When an N atom (bonded to 2 C and Hf; one of 2 alike) of intact adsorbed Hf(NMe2)4 on bare GaAs(110) surface (coverage 0.74 × 10¹⁴ cm⁻²) is calculated with r²SCAN ΔSCF on r²SCAN+rVV10 geometries (remark: not checked against measurements), the N 1s XPS chemical shift vs. N bonded to 2 C and one Hf in gaseous tetrakis(dimethylamido)hafnium is 0.19 eV, the initial-state N 1s CLS vs N bonded to 2 C and Hf in Hf(NMe2)4(g) is 1.53 eV and the part of the N 1s core-level shift arising from screening of the core hole, referenced to N bonded to 2 C and Hf in tetrakis(dimethylamino)hafnium vapor is -1.34 eV.
When an N atom (bonded to 2 C and Hf; accepting an H bond from O; one of 2 alike) of intact adsorbed HfCp(NMe2)3 on hydroxylated (-111) face of monoclinic-phase HfO2 bearing 2.3 terminal and 2.3 bridging OH groups per square nanometer (coverage 0.76 × 10¹⁴ cm⁻²) is calculated with HSE06 ΔSCF on r²SCAN+rVV10 geometries (remark: not checked against measurements), the nitrogen 1s core-electron binding-energy shift relative to N bonded to 2 C and Hf in gaseous HfCp(NMe2)3, averaged over 3 such atoms is 0.30 eV.
When an N atom (in C12H30HfN3; bonded to 2 C and Hf; one of 3 alike) of reacted Hf(NEt2)4 (split into C12H30HfN3 (on O) and C4H10N (on Mo)) on half-monolayer (2×1) phase of O in triply coordinated sites on Mo(110) (coverage 0.55 × 10¹⁴ cm⁻²) is calculated with RPBE ΔSCF on r²SCAN+rVV10 geometries (remark: not checked against measurements; other products may be lower), the core-level N 1s binding-energy shift (relative to N bonded to 2 C and Hf in gaseous Hf(NEt2)4, after adding the adsorbate-free surface's work function) is -0.09 eV.
When an N atom (in F4H3N2W; bonded to H, N and W; donating an H bond to O) of the adsorbed product of the step O-WF5* + N2H4 → O-WF4(NHNH2)* + HF (earlier: WF6 binds at O-H and loses F as HF) on α-cristobalite SiO2(101) with 4.9 single silanols per nm² (coverage 0.61 per nm²) is calculated with r²SCAN ΔSCF on r²SCAN+rVV10 geometries (remark: not checked against measurements; the product may have lower forms), the N 1s core-electron binding energy shift (ΔCEBE) relative to N bound to 2 H and N in an isolated N2H4 molecule is -0.37 eV, the ΔBE_initial-state(N 1s) vs. N bonded to 2 H and N in N2H4(g) is 1.81 eV and the N 1s BE shift due to final-state effects (ref. N bound to 2 H and N in N2H4 vapour) is -2.18 eV.
When an N atom (bonded to 1 N at 1.40 Å and 3 Ti at 2.00 to 2.08 Å; bonded to the added N; in the electrode's outer plane) at interstitial N (in the electrode's outer plane) in a stack of metal-insulator-metal stack of monoclinic (010) HfO2 with (001) TiN electrodes and an additional oxygen dose of 7.5 × 10¹⁴ atoms/cm² is calculated with LAK ΔSCF on r²SCAN geometries (remark: atoms' shifts narrowly missed their lab check; one small model of the interface; includes a wider rearrangement of the stack), the N 1s core-level shift (CLS) referenced to the same atom in the defect-free cell is 1.20 eV.
When an N atom (in NO2; bonded to 2 O) of reacted HNO3 (split into NO2 (on Cu) and OH (on Cu)) on pristine copper (111) substrate (coverage 1.14 × 10¹⁴ cm⁻²) is calculated with r²SCAN ΔSCF on r²SCAN+rVV10 geometries (remark: not checked against measurements; other products may be lower), the XPS chemical shift of N 1s vs. N bonded to 3 O in HNO3(g) (adsorbate-free surface work function added) is -8.97 eV, the N 1s binding-energy shift excluding final-state relaxation, with the pre-adsorption surface work function added (reference: N bonded to 3 O in gas-phase HNO3) is -3.94 eV and the final-state (FS) term of the N 1s CLS (ref. N bound to 3 O in HNO3 gas, adsorbate-free surface WF added) is -5.03 eV.
When an N atom (in C6H18N3Si; bonded to 2 C and Si, and to Co of the surface; one of 2 alike) of reacted SiH(NMe2)3 (split into C6H18N3Si (on Co) and H (on Co)) on pristine cobalt (0001) substrate (coverage 1.19 × 10¹⁴ cm⁻²) is calculated with r²SCAN ΔSCF on r²SCAN+rVV10 geometries (remark: not checked against measurements; other products may be lower), the N 1s CLS (ref.: N bonded to 2 C and Si in SiH(NMe2)3 gas, WF of adsorbate-free surface added) is 0.00 eV.
When an N atom (bonded to 2 C and Hf; N-C 1.45 Å, N-Hf 2.01 Å; one of 2 alike) of intact adsorbed Hf(NEtMe)4 on OH-terminated amorphous InGaZnO4 (6.9 OH nm⁻²) (coverage 0.43 × 10¹⁴ cm⁻²) is calculated with HSE06 ΔSCF on r²SCAN+rVV10 geometries (remark: not checked against measurements; one small patch, and a learned potential made the glass; the surface is metastable, as it has a lower form; at best metastable, as a reacted form is lower), the N 1s CLS (reference: N bound to 2 C and 1 Hf in gas-phase TEMAHf) is -0.18 eV.
When an N atom (in C3H10NSi; bonded to H and Si, and to Ti of the surface) of the adsorbed product of the step SiMe3(NHSiMe3) → SiMe3* + NHSiMe3* on bare TiN(100) surface (coverage 0.86 × 10¹⁴ cm⁻²) is calculated with PBEsol ΔSCF on r²SCAN+rVV10 geometries (remark: not checked against measurements; the program warned about the relaxation's electronic state; the product may have lower forms; the hole is probably overscreened in this small cell), the core-level N 1s binding-energy shift (relative to N bonded to H and 2 Si in gaseous SiMe3(NHSiMe3), after adding the adsorbate-free surface's work function) is -3.00 eV.
When the hydrogen–scandium complex (H_{i}–Sc_{Al}) in 2H-AlN (charge +1, atom: N with 1 H at 1.03 Å, 3 Al at 1.96 to 1.99 Å and 1 Sc at 2.13 Å, 1.0 Å from the defect) is calculated with r²SCAN ΔSCF (remark: such values missed their lab check), the N 1s core-level shift relative to the perfect crystal is 2.14 eV, the initial-state component of the nitrogen 1s XPS chemical shift, referenced to the defect-free host is 1.99 eV and the final-state term of the N 1s CLS (referenced to the defect-free bulk) is 0.15 eV.
We ran r²SCAN ΔSCF on the scandium–beryllium complex (ScGa–BeGa) in wurtzite GaN (charge -1, atom: N with 1 Be at 1.79 Å, 2 Ga at 1.92 Å and 1 Sc at 2.04 Å, 1.8 Å from the defect) (remark: such values missed their lab check) and found that its N 1s core-level shift relative to the perfect crystal is -1.28 eV, its initial-state component of the nitrogen 1s XPS chemical shift, referenced to the defect-free host is -1.38 eV and its final-state term of the N 1s CLS (referenced to the defect-free bulk) is 0.10 eV.
When an N atom (bonded to 1 H at 1.03 Å and 3 Si at 1.83 to 1.90 Å; bonded to the added H; 0.8 Å into the 4H-SiC from the interface) at interstitial H (charge +1; at the interface) in a stack of nitrided SiO2 on 4H-SiC(11-20) is calculated with PBEsol ΔSCF on HSE06 geometries (remark: atoms' shifts narrowly missed their lab check; one small model of the interface), the N 1s core-level shift (CLS) referenced to the same atom in the defect-free cell is 2.69 eV, the initial-state contribution to the N 1s core-level shift relative to the same atom without the defect is 2.47 eV and the final-state contribution to the N 1s core-level shift relative to the same atom without the defect is 0.22 eV.
When an N atom (bonded to 1 H at 1.02 Å and 2 Si at 1.67 to 1.72 Å; 5.7 Å from the defect's centre; 1.5 Å into the amorphous Si3N4 from the interface) at an N vacancy (charge -1; 1.2 Å into the amorphous Si3N4 from the interface) in a stack of Si3N4-covered Si(111) is calculated with r²SCAN ΔSCF on HSE06 geometries (remark: atoms' shifts narrowly missed their lab check; one small model of the interface), the N 1s core-level shift (CLS) referenced to the same atom in the defect-free cell is -0.30 eV.
When an N atom (bonded to 1 Si at 1.71 Å and 3 Ga at 2.00 to 2.13 Å; bonded to the added Si; 1.5 Å into the GaN from the interface at the Ga face (0001) of GaN) at a Ga dangling bond (backed by three N) with Si in place of the Ga (charge +2; 1.4 Å into the GaN from the interface at the Ga face (0001) of GaN) in a stack of GaN(0001) with an overlayer of Al2SiO5 is calculated with r²SCAN ΔSCF on HSE06 geometries (remark: atoms' shifts narrowly missed their lab check; one small model of the interface), the N 1s core-level shift (CLS) referenced to the same atom in the defect-free cell is 1.89 eV.
We ran RPBE ΔSCF on r²SCAN+rVV10 geometries on an N atom (bonded to 2 C and Ta; one of 2 alike) of intact adsorbed Ta(NMe2)5 on pristine ruthenium (0001) substrate (coverage 0.99 × 10¹⁴ cm⁻²) (remark: not checked against measurements; at best metastable, as a reacted form is lower; the hole is probably overscreened in this small cell; a charge-transfer final state, so the main line may lie higher) and found that its core-level N 1s binding-energy shift (relative to N bonded to 2 C and Ta in gaseous Ta(NMe2)5, a mean over 5 such atoms, after adding the adsorbate-free surface's work function) is -0.15 eV.
We ran r²SCAN ΔSCF on r²SCAN+rVV10 geometries on an N atom (in H3N2; bonded to 2 H and N, and to In of the surface) of the adsorbed product of the step OH* + N2H4 → NHNH2* + H2O on hydroxylated cubic bixbyite In2O3(111) (3.4 bridging OH/nm²) (coverage 0.56 × 10¹⁴ cm⁻²) (remark: not checked against measurements; the product may have lower forms) and found that its N 1s core-electron binding energy shift (ΔCEBE) relative to N bound to 2 H and N in an isolated N2H4 molecule is -0.78 eV, its ΔBE_initial-state(N 1s) vs. N bonded to 2 H and N in N2H4(g) is 1.46 eV and its N 1s BE shift due to final-state effects (ref. N bound to 2 H and N in N2H4 vapour) is -2.24 eV.
We ran r²SCAN ΔSCF on r²SCAN+rVV10 geometries on an N atom (in C4H12HfN2; bonded to 2 C and Hf, and to Zr of the surface; one of 2 alike) of the adsorbed product of the step Hf(NMe2)3* → Hf(NMe2)2* + NMe2* (earlier: Hf(NMe2)4 dissociates at its bond to NMe2) on bare (-111) surface of monoclinic ZrO2 (coverage 0.75 × 10¹⁴ cm⁻²) (remark: not checked against measurements; the product may have lower forms) and found that its N 1s XPS chemical shift vs. N bonded to 2 C and one Hf in gaseous tetrakis(dimethylamido)hafnium is 0.39 eV, its initial-state N 1s CLS vs N bonded to 2 C and Hf in Hf(NMe2)4(g) is 1.67 eV and its part of the N 1s core-level shift arising from screening of the core hole, referenced to N bonded to 2 C and Hf in tetrakis(dimethylamino)hafnium vapor is -1.28 eV.
We ran HSE06 ΔSCF on r²SCAN+rVV10 geometries on an N atom (in C4H12InN2; bonded to 2 C and In) of the adsorbed product of the step O-H* + In(NMe2)3 → O-In(NMe2)2* + HNMe2 on (0001)-oriented wurtzite-phase ZnO, surface-hydroxylated to 5.6 bridging OH groups/nm² (coverage 0.92 × 10¹⁴ cm⁻²) (remark: not checked against measurements; the slab has an unscreened polarization field; the product may have lower forms) and found that its core-level N 1s binding-energy shift (relative to N bonded to 2 C and In in gaseous In(NMe2)3) is -2.83 eV.
We ran r²SCAN ΔSCF on HSE06 geometries on an N atom (bonded to 2 Ga at 1.87 to 1.98 Å and 2 Al at 1.92 to 1.94 Å; 3.3 Å from the defect's centre; 4.1 Å into the Al0.25Ga0.75N from the interface at the Ga face (0001) of Al0.25Ga0.75N) at an N vacancy (charge +3; 4.0 Å into the Al0.25Ga0.75N from the interface at the Ga face (0001) of Al0.25Ga0.75N) in a stack of Al0.25Ga0.75N(0001) with an overlayer of Al2O3 (remark: atoms' shifts narrowly missed their lab check; one small model of the interface; the glass has partly ordered) and found that its N 1s core-level shift (CLS) referenced to the same atom in the defect-free cell is 1.37 eV.
We ran HSE06 ΔSCF on r²SCAN+rVV10 geometries on an N atom (in C8H24N4Ta; bonded to 2 C and Ta; N-C 1.44 to 1.45 Å, N-Ta 2.04 Å; one of 2 alike) of reacted Ta(NMe2)5 (split into C8H24FN4Ta (with F from the slab, with no bond to the surface) and C2H6N (on Si)) on (2×1)-reconstructed Si(100) surface with each dimer atom capped by one F (coverage 0.85 × 10¹⁴ cm⁻²) (remark: not checked against measurements; other products may be lower) and found that its N 1s core-level shift vs. N bonded to 2 C and Ta in gas-phase Ta(NMe2)5, averaged over 5 such atoms is 0.23 eV.
We ran r²SCAN ΔSCF on r²SCAN+rVV10 geometries on an N atom (in C8H21N2Si; bonded to 2 C and Si, and to Cu of the surface) of reacted SiH2(NEt2)2 (split into C8H21N2Si (on Cu and O) and H (on Cu)) on bare Cu2O(111) surface (coverage 0.81 × 10¹⁴ cm⁻²) (remark: not checked against measurements; another termination may be more stable; the surface is metastable, as it has a lower form; includes a rearrangement of the slab; other products may be lower) and found that its ΔBE(N 1s) relative to N bonded to 2 C and Si in vapor-phase SiH2(NEt2)2 is 1.29 eV, its initial-state part of the N 1s shift (relative to N bonded to 2 C and Si in gaseous SiH2(NEt2)2) is 3.03 eV and its final-state (screening) part of the N 1s shift (relative to N bonded to 2 C and Si in gaseous SiH2(NEt2)2) is -1.74 eV.
When an N atom (in a molecule with no bond to the surface; bonded to 2 H and C; accepting an H bond from O) of intact adsorbed (3-aminopropyl)triethoxysilane on α-Al2O3 (0001) (hydroxylated, bridging OH: 15.3 nm⁻²) (coverage 0.73 × 10¹⁴ cm⁻²) is calculated with PBEsol ΔSCF on r²SCAN+rVV10 geometries (remark: not checked against measurements), the core-level N 1s binding-energy shift (relative to N bonded to 2 H and C in gaseous APTES) is -0.75 eV.
We ran PBEsol ΔSCF on r²SCAN+rVV10 geometries on an N atom (bonded to 2 C and Zr; one of 2 alike) of intact adsorbed ZrCp(NMe2)3 on amorphous Si3N4 with areal densities of 4.3 × 10¹⁴ NH2/cm² and 4.3 × 10¹⁴ NH/cm² (coverage 0.86 × 10¹⁴ cm⁻²) (remark: not checked against measurements; one small patch, and a learned potential made the glass; the surface is metastable, as it has a lower form; partly dissociated, with a bond stretched by over 18%; a bond of the surface opens) and found that its N 1s BE shift relative to the average over 3 N atoms with 2 C and one Zr neighbor in free ZrCp(NMe2)3 molecules is -0.50 eV.
We ran r²SCAN ΔSCF on r²SCAN+rVV10 geometries on an N atom (bonded to 2 C and Si) of intact adsorbed SiH3(NiPr2) on clean (100) surface of germanium with p(2×2) ordering of buckled dimers (coverage 0.78 × 10¹⁴ cm⁻²) (remark: not checked against measurements) and found that its N 1s CLS (reference: N bonded to 2 C and Si in SiH3(NiPr2) gas) is -0.21 eV, its N 1s initial-state shift with respect to N bound to 2 C and Si in the gas-phase SiH3(NiPr2) molecule is 1.49 eV and its N 1s core-level shift, final-state (screening) term, referenced to N bound to 2 C and Si in gaseous SiH3(NiPr2) is -1.70 eV.
We ran HSE06 ΔSCF on r²SCAN+rVV10 geometries on an N atom (in C8H25N4Zr; bonded to 2 C and Zr; one of 3 alike) of reacted Zr(NMe2)4 (turned into C8H25N4Zr (with H from the slab, on O)) on Si0.5Ge0.5(100) with Si–OH and Ge–H on every dimer, alternating sides along the dimer row (coverage 0.82 × 10¹⁴ cm⁻²) (remark: not checked against measurements; one random arrangement of the alloy; other products may be lower) and found that its N 1s BE shift vs. N bonded to 2 C and Zr in TDMAZ vapor is -0.74 eV.
When an N atom (in C6H18N3Ti; bonded to 2 C and Ti) of reacted TiCp(NMe2)3 (split into C6H18N3Ti (on Si and Ti) and C5H5 (on Ti)) on clean C54 TiSi2(001) surface (coverage 0.64 × 10¹⁴ cm⁻²) is calculated with PBEsol ΔSCF on r²SCAN+rVV10 geometries (remark: not checked against measurements; the thin slab distorts; the surface is metastable, as it has a lower form; other products may be lower; a charge-transfer final state, so the main line may lie higher), the core-level N 1s binding-energy shift (relative to N bonded to 2 C and Ti in gaseous TiCp(NMe2)3, after adding the adsorbate-free surface's work function) is -1.10 eV.
When an N atom (in F2N; bonded to 2 F, and to As of the surface) of reacted NF3 (split into F2N (on As) and F (on Ga and In)) on bare In0.5Ga0.5As(110) surface (coverage 0.69 × 10¹⁴ cm⁻²) is calculated with r²SCAN ΔSCF on r²SCAN+rVV10 geometries (remark: not checked against measurements; the alloy is an ordered stand-in; other products may be lower; less sure, as electrons probably drifted into a level that the hole pulls down), the N 1s binding energy shift relative to N bonded to 3 F in gas-phase NF3 is -7.54 eV and the final-state contribution to the N 1s core-level shift relative to N bonded to 3 F in gas-phase NF3 is -3.79 eV.
We ran PBEsol ΔSCF on r²SCAN geometries on an N atom (bonded to 1 Al at 1.86 Å and 3 Ta at 2.11 to 2.34 Å; bonded to the added Al; in the electrode's outer plane) at Al on Ta's site (0.3 Å outside the electrode's outer plane) in a stack of monoclinic-phase HfO2(001) capacitor with TaN(001) electrodes (remark: atoms' shifts narrowly missed their lab check; one small model of the interface; the stack has a lower, rebuilt form; includes a wider rearrangement of the stack) and found that its N 1s core-level shift (CLS) referenced to the same atom in the defect-free cell is -0.72 eV, its initial-state contribution to the N 1s core-level shift relative to the same atom without the defect is -0.85 eV and its final-state contribution to the N 1s core-level shift relative to the same atom without the defect is 0.13 eV.
When an N atom (bonded to 3 Si at 1.70 to 1.74 Å; 2.4 Å from the defect's centre; 2.1 Å into the amorphous Si4O5N2 from the interface) at a Si dangling bond (backed by two N and one O) with added Cl (charge 0; 2.3 Å into the amorphous Si4O5N2 from the interface) in a stack of Si4O5N2 on Si(001) is calculated with HSE06 ΔSCF (remark: atoms' shifts narrowly missed their lab check; one small model of the interface), the N 1s BE shift (reference: mean peak position inside the amorphous Si4O5N2, defect absent) is -0.20 eV.
When an N atom (in C6H19N3OTa; bonded to 2 C and Ta; accepting an H bond from O; one of 2 alike) of the adsorbed product of the step O-Ta(NMe2)4* + H2O → O-Ta(NMe2)3(OH)* + HNMe2 (earlier: Ta(NMe2)5 binds at O-H and loses NMe2 as HNMe2) on hydroxylated h-La2O3(0001) with 10.0 OH nm⁻² (coverage 0.83 × 10¹⁴ cm⁻²) is calculated with r²SCAN ΔSCF on r²SCAN+rVV10 geometries (remark: not checked against measurements; one of several forms of this termination; the surface is metastable, as it has a lower form; the product may have lower forms; a little less sure, as it converged slowly), the N 1s core-level shift vs. N bonded to 2 C and Ta in gas-phase Ta(NMe2)5, averaged over 5 such atoms is -1.51 eV and the ΔEFS(N 1s) relative to N bonded to 2 C and Ta in gaseous Ta(NMe2)5, mean over 5 such atoms is -0.75 eV.
When an N atom (bonded to 3 Si at 1.69 to 1.78 Å; 4.3 Å from the defect's centre; 1.7 Å into the amorphous Si2N2O from the interface) at an N vacancy (charge +1; 0.7 Å into the amorphous Si2N2O from the interface) in a stack of Si2N2O-covered Si(001) is calculated with HSE06 ΔSCF (remark: atoms' shifts narrowly missed their lab check; one small model of the interface; atoms move off their sites; not converged with the cell's size), the N 1s core-level shift (CLS) referenced to the same atom in the defect-free cell is 0.01 eV.
We ran HSE06 ΔSCF on an N atom (bonded to 4 Ga at 1.88 to 2.01 Å; 3.3 Å from the defect's centre; 3.4 Å into the GaN from the interface) at an N vacancy (charge +3; 4.4 Å into the GaN from the interface) in a stack of GaN(1-100) with an overlayer of SiO2 (remark: atoms' shifts narrowly missed their lab check; one small model of the interface) and found that its N 1s XPS chemical shift relative to the average binding energy inside defect-free GaN is 1.62 eV.